Calculated properties

We ran PBE+U on orthorhombic Y2CoOsO7 (space group Imma) and found that its unit-cell edge length a is 7.123 angstrom, its lattice constant b is 7.280 angstrom and its unit cell dimension c is 10.24 angstrom.